First-principles data

## hydrogen-terminated germanium (110) with one Ge-H bond per top-layer atom, etch step (*Ge)(*GeH)2Ge• + CH2F2(g) → (*Ge)(*GeH)2GeF + CH2F(g) (the dangling bond taking F from CH2F2), 1.36 nm² cell
r²SCAN+rVV10 results
Ge-F distance at the transition state (a bond that the reaction forms): 2.06 Å
fluorine–carbon separation in the transition state for the bond that breaks: 1.79 Å
TS imaginary frequency (lower bound): 631 cm^-1